At the DFT (PBEsol) level, Fe3C4 in Fd-3m shows a net magnetic moment μ of 0.4 Bohr magnetons per atom.